Calculated properties

crystal & space group & method & remark & E_form [eV atom⁻¹] \\
\hline
NiCo3Ge3Si & R3, #146 & DFT-HSE06 & doubtful: it includes the strain energy of another functional's geometry & -0.07 \\